DFT results

WSSe, 2D sheet, isotropic in-plane strain of +1.2% by PBE (remark: doubtful) -> E_vac − E_CBM 4.15 eV
PtSSe, 2D sheet, isotropic in-plane strain of +1.5% by r2SCAN -> E_vac − E_CBM 4.55 eV
GeSe, 2D sheet, isotropic in-plane strain of -1% by PBEsol -> E_vac − E_CBM 3.40 eV
GaTe, 2D sheet, isotropic in-plane strain of -2% by LDA -> E_vac − E_CBM 3.98 eV